Calculated properties

* low quartz (silica), Zr substitutional on Si neighboring a S substitutional on O, net magnetization 1 μB (q = +3), 0 μB (q = +2), metastable geometry for q = +2: HISS (remark: it has rearranged away from the named sites; an unsure charge correction) configuration-coordinate difference ΔQ between the q = +3 and q = +2 equilibrium geometries 10.52 amu^½ Å, maximum displacement of any atom between the q = +3 and q = +2 geometries 0.68 angstrom
* bixbyite indium oxide, In monovacancy neighboring a Mg substitutional on In, In sites with 6 O ligands, mean bond length 2.18 Å, and 6 O ligands, mean bond length 2.19 Å, net spin moment 4 μB when the charge is +2 and 3 μB when it is +1: DD-r2SCAN (remark: the same atoms are lower as another defect) configuration-coordinate difference ΔQ between the q = +2 and q = +1 equilibrium geometries 3.04 amu^½ Å, maximum displacement of any atom between the q = +2 and q = +1 geometries 0.17 angstrom
* baddeleyite-type hafnium oxide, O monovacancy neighboring a Sr substitutional on Hf, O site with 3 Hf ligands, mean bond length 2.08 Å, net spin moment 1 μB when the charge is -1 and 0 μB when it is -2: HSE06 hybrid DFT configuration-coordinate difference ΔQ between the q = -1 and q = -2 equilibrium geometries 2.96 amu^½ Å, maximum displacement of any atom between the q = -1 and q = -2 geometries 0.16 angstrom
* interstitial O near the interface of amorphous HfO2 on amorphous In2O3, 6.9 Å into the amorphous In2O3 from interface 1, bonded to 2 O at charge +2, bonded to 4 In at charge -2: HSE06 hybrid DFT (remark: one site in one model; the glass itself may hold the carrier; its depth differs with its charge; this method missed its lab check; includes rebonding) configuration-coordinate difference ΔQ between the +2 and 0 charge states 17.4 amu^½ Å